First-principles data

Within optB88-vdW, tetragonal HgBa₂Ca₂Cu₃O₈ in P4/mmm (under uniaxial strain of +2.4% in the [100] direction, other dimensions fixed) is found to have a calculated band-gap energy of 0.00 eV.